DFT results

compound  symmetry  case  method  remark  energy of formation [eV]
BiSeBr  Pnma  neutral H interstitial, 24-atom cell, from the pure elements  PET-OMAD-S+D3(BJ) (machine-learned potential)  -  0.78
rutile TiO₂  P4₂/mnm, no. 136  neutral C interstitial (Cᵢ), O-rich limit, 24-atom supercell  LAK  doubtful: it includes the strain energy of another functional's geometry  6.53
LiPSe2  Cc  neutral Se vacancy (2-fold site), under +2.4% of biaxial strain in the (100) plane (on the ordered crystal's own axes), 32-atom cell, from the pure elements  SevenNet-0 (machine-learned potential)  -  0.48
half-Heusler YNiBi  -  neutral N interstitial (Nᵢ), 24-atom supercell, referenced to the pure elements  DFT-PBEsol  -  1.37